DFT results

Calculations on a surface Ti atom (bonded to 5 O, and to O of the adsorbate; 0.7 Å below the adsorbate-free surface's top heavy atom) beside intact adsorbed SiMe3(OMe) on clean (101)-oriented anatase-type TiO₂ surface (0.86 nm⁻² coverage) with PBEsol ΔSCF on r2SCAN+rVV10 geometries (remark: its lab check passed, but had no case like this; its calibration, in a metal, may not carry over; less sure, as electrons probably drifted into a level that the hole pulls down; less sure for a transition metal in a compound) yield an EB(Ti 2p3/2) (adsorbate-free surface E_vac = 0, calibrated to one experimental line) of 463.01 eV.